IrGaS (Pmn21) by PET-OMat-S (machine-learned potential) -> frequency of the lowest Γ-point optical mode (negative values denote imaginary frequencies) 96.60 cm⁻¹, mean phonon thermal conductivity κ$_{ph}$ at a temperature of 300 K 14.37 W/(m·K), average lattice thermal conductivity of the isotopically pure crystal at room temperature 14.87 W/(m·K)
ordered Mg$_{0.5}$Zn$_{0.5}$S$_{0.5}$Se$_{0.5}$ (P$\bar{4}$m2), (001) plane strained biaxially by +2% by PET-OMAD-S (machine-learned potential) -> E$_{strain}$ 3.360 meV per atom, mean in-plane stress σ$_∥$ (positive = tensile) 1.187 GPa
ordered Mg$_{0.25}$Zn$_{0.75}$S (Amm2) by SevenNet-0 (machine-learned potential) -> formation energy -0.95 eV/atom
LuNbAl4 (F-43m) by r²SCAN -> ρ 6.025 g/cc, average nearest-neighbour interatomic distance 2.782 Å, lattice parameter a 7.455 Å, mean bond length between the Lu site and its 16 nearest neighbours 3.126 Å